DFT results

With LC-ωPBE-D3(BJ)/SMD//B3LYP-D4, we obtain for Si–N bond cleavage in the silicon nitride cluster model Si(NH2)2(OH)-NHSiH3 by HF with acetic acid in aqueous solution (associative reaction path, 1 M etchant as a preformed complex, 3 added explicit waters) (remark: this method missed its lab check; in ωB97M-V/SMD it lies below a neighboring minimum, so is no barrier from that side) a Gibbs energy ΔG of transition state 2 (transfer of hydrogen) relative to the infinitely separated reactants at 25 °C of -51.2 kJ/mol.